Calculated properties

r²SCAN+SOC run on La4BiAsSe2 in P2/m, neutral Bi interstitial, 32-atom cell, from the pure elements (remark: doubtful: it includes the strain energy of another functional's geometry) finished: E_form = 3.1 eV
GGA-PBEsol run on Ba₄Se₂IBr in #10, neutral I vacancy (V_I), 32-atom supercell, elemental reference states finished: E_form = 3.5 eV